Simulation summary

Formula  Space group  Functional  Magnetic moment at the Sc site [μB]  Magnetic moment at the Ti site [μB]
ScTiAl2  P4/mmm, #123  DFT-r2SCAN  0.26  -0.29